Computed values

Formula	Space group	Method	Calculated band gap E_g [eV]
Sb₂STe₂	C2/m	HSE06@PBE	0.41